DFT results

Formula  Symmetry  Case  Theory  Remark  Result
CuPt2NiAl4  Cmmm  -  PET-OMat-S (machine-learned potential)  doubtful: it relaxed to a cell whose proportions differ from the given one's by over 8%; without LO-TO splitting  top zone-centre optical mode 357 cm⁻¹
sodium indium phosphide Na3InP2  Ibam, #72  -1% biaxial strain in the (001) plane  DFT (PBEsol)  -  elastic strain energy 0.594 meV/atom; mean in-plane stress (negative in compression) -0.390 GPa
Hf4Cr intermetallic  I4/m, #87  on the lattice of Hf4W  vdW-DF3-opt1  -  calculated E_gap 0.0 eV
MgTiCuZn  F-43m  at 20 GPa  hybrid DFT (HSE06)  -  lowest Γ-point phonon frequency excluding acoustic modes (imaginary reported as negative) 169.7 cm⁻¹
magnesium zinc oxide Mg2ZnO3  Immm, #71  at 2 GPa  DFT (r2SCAN)  -  distance from zinc to the furthest atom in its first coordination sphere 2.134 Å; volumetric change -1.087 %
In6AlP4As3  R3m, #160  -  DFT (r2SCAN)  -  cell volume per atom 26 Å^3/atom
Zr3W2 intermetallic  I4/mmm, #139  -  hybrid DFT (HSE06)  -  lowest Γ-point phonon frequency excluding acoustic modes (imaginary reported as negative) 64.33 cm⁻¹
Hf2RhNi intermetallic  P4/mmm, #123  -  optB86b-vdW  -  lowest Γ-point phonon frequency excluding acoustic modes (imaginary reported as negative) 78.02 cm⁻¹